Simulation summary

- the aqueous equilibrium [GaI(H2O)5]²⁺ + I⁻ ⇌ [GaI2(H2O)4]⁺ + H2O: r²SCAN-D4/SMD//B3LYP-D4 with 12 explicit outer waters (remark: the same calculation in ωB97M-V/SMD missed its lab check; the method's mean absolute error on like measurements is 2.9 log units) log10 of the complex formation constant at 25 °C -5.1
- addition of one C₂O₄²⁻ to aqueous [Ag(C₂O₄)(H₂O)₂]⁻, giving [Ag(C₂O₄)₂]³⁻ with release of 2 H₂O, ligand, in any protonation state: oxalate: ωB97M-V/C-PCM//B3LYP-D4 with no outer waters (remark: the same calculation in ωB97M-V/SMD missed its lab check) log10 of the complex formation constant at 25 °C 5.4
- aqueous equilibrium [Ce(H2O)8]³⁺ + C4H2O4²⁻ ⇌ [Ce(C4H2O4)(H2O)8]⁺, ligand, in any protonation state: maleate: LC-ωPBE-D3(BJ)/SMD//B3LYP-D4 with no outer waters (remark: the same calculation in ωB97M-V/SMD missed its lab check; the method's mean absolute error on like measurements is 10.4 log units) log10 of the complex formation constant at 25 °C 9.6
- [Ge(H₂O)₄]²⁺ + C₂H₃O₂⁻ = [Ge(C₂H₄O₂)(OH)(H₂O)]⁺ + 2 H₂O (aqueous), ligand, in any protonation state: acetate: r²SCAN-D4/SMD//B3LYP-D4 with 12 explicit outer waters (remark: the same calculation in ωB97M-V/SMD missed its lab check; the method's mean absolute error on like measurements is 2.9 log units; a species may have a lower form) log10 of the complex formation constant at 25 °C 5.0
- aqueous complexation of [Ti(H₂O)₆]³⁺ with the dianion C₂H₆O₇P₂²⁻ yielding [Ti(C₂H₆O₇P₂)(H₂O)₄]⁺ plus 2 H₂O, ligand, in any protonation state: 1-hydroxyethane-1,1-diphosphonate: LC-ωPBE-D3(BJ)/SMD//B3LYP-D4 with no outer waters (remark: the same calculation in ωB97M-V/SMD missed its lab check; the method's mean absolute error on like measurements is 10.4 log units) log10 of the complex formation constant at 25 °C 25.2
- ligand substitution reaction [Ir(H₂O)₆]³⁺ + C₃H₄N₂ → [Ir(C₃H₄N₂)(H₂O)₅]³⁺ + H₂O in water, ligand, in any protonation state: imidazole: PBE0-D3(BJ)/SMD//B3LYP-D4 with no outer waters (remark: the same calculation in ωB97M-V/SMD missed its lab check; the method's mean absolute error on like measurements is 10.0 log units) log10 of the complex formation constant at 25 °C 16.0
- aqueous reaction [Au(H₂O)₄]3+ + C₁₀H₁₂N₂O₈4- ⇄ [Au(C₁₀H₁₃N₂O₈)(OH)]- + 3 H₂O, ligand, in any protonation state: ethylenediaminetetraacetate: PBE0-D3(BJ)/SMD//B3LYP-D4 with no outer waters (remark: the same calculation in ωB97M-V/SMD missed its lab check; the method's mean absolute error on like measurements is 10.0 log units) log10 of the complex formation constant at 25 °C 85.0
- the aqueous equilibrium [Ba(H2O)9]²⁺ + HO2⁻ ⇌ [Ba(HO2)(H2O)8]⁺ + H2O, ligand, in any protonation state: peroxide: r²SCAN-D4/SMD//B3LYP-D4 with no outer waters (remark: the same calculation in ωB97M-V/SMD missed its lab check; the method's mean absolute error on like measurements is 10.1 log units) log10 of the complex formation constant at 25 °C 6.6
- the aqueous equilibrium [Ce(H2PO4)(H2O)8]³⁺ + H2PO4⁻ ⇌ [Ce(H2PO4)2(H2O)7]²⁺ + H2O, ligand, in any protonation state: phosphate: LC-ωPBE-D3(BJ)/SMD//B3LYP-D4 with no outer waters (remark: the same calculation in ωB97M-V/SMD missed its lab check; the method's mean absolute error on like measurements is 10.4 log units) log10 of the complex formation constant at 25 °C 13.7
- the aqueous equilibrium [Ru(C2H4NO2)2(H2O)2]⁺ + C2H4NO2⁻ ⇌ [Ru(C2H4NO2)3] + 2 H2O, ligand, in any protonation state: glycinate: PBE0-D3(BJ)/SMD//B3LYP-D4 with 12 explicit outer waters (remark: the same calculation in ωB97M-V/SMD missed its lab check; the method's mean absolute error on like measurements is 3.3 log units) log10 of the complex formation constant at 25 °C 9.2
- ligand substitution reaction [Au(C₃H₄N₂)(H₂O)₃]³⁺ + C₃H₄N₂ → [Au(C₃H₄N₂)₂(H₂O)₂]³⁺ + H₂O in water, ligand, in any protonation state: imidazole: LC-ωPBE-D3(BJ)/SMD//B3LYP-D4 with no outer waters (remark: the same calculation in ωB97M-V/SMD missed its lab check; the method's mean absolute error on like measurements is 10.4 log units) log10 of the complex formation constant at 25 °C 21.7
- the aqueous equilibrium [Zn(H2PO4)2(H2O)3] + H2PO4⁻ ⇌ [Zn(H2PO4)3(H2O)3]⁻, ligand, in any protonation state: phosphate: PBE0-D3(BJ)/SMD//B3LYP-D4 with 12 explicit outer waters (remark: the same calculation in ωB97M-V/SMD missed its lab check; the method's mean absolute error on like measurements is 3.3 log units) log10 of the complex formation constant at 25 °C -2.5
- NCS⁻ binding to [Ce(H₂O)₈]³⁺ in water (giving [Ce(NCS)(H₂O)₇]²⁺ + H₂O), ligand, in any protonation state: thiocyanate: ωB97M-V/SMD//B3LYP-D4 with no outer waters (remark: this method missed its lab check; the method's mean absolute error on like measurements is 9.3 log units) log10 of the complex formation constant at 25 °C 3.2, ΔG° of reaction at 25 °C -18.4 kJ mol⁻¹
- aqueous equilibrium [Cu(NO3)2(H2O)2]⁻ + NO3⁻ ⇌ [Cu(NO3)3]²⁻ + 2 H2O, ligand, in any protonation state: nitrate: ωB97M-V/SMD//B3LYP-D4 with no outer waters (remark: this method missed its lab check; the method's mean absolute error on like measurements is 9.3 log units) log10 of the complex formation constant at 25 °C 0.5, ΔG° of reaction at 25 °C -3.0 kJ mol⁻¹
- addition of one C₃H₂O₄²⁻ to aqueous [Fe(C₃H₂O₄)₂(H₂O)₂]⁻, giving [Fe(C₃H₂O₄)₃]³⁻ with release of 2 H₂O, ligand, in any protonation state: malonate: PBE0-D3(BJ)/SMD//B3LYP-D4 with no outer waters (remark: the same calculation in ωB97M-V/SMD missed its lab check; the method's mean absolute error on like measurements is 10.0 log units) log10 of the complex formation constant at 25 °C 12.6
- conversion of aqueous [Hg(C₂H₃O₂)(H₂O)₃]⁺ and C₂H₃O₂⁻ into dissolved [Hg(C₂H₃O₂)₂(H₂O)₂] plus H₂O, ligand, in any protonation state: acetate: DLPNO-CCSD(T)/CBS//B3LYP-D4 plus ωB97M-V/SMD solvation with no outer waters (remark: the same calculation in ωB97M-V/SMD missed its lab check; the method's mean absolute error on like measurements is 9.5 log units) log10 of the complex formation constant at 25 °C 12.2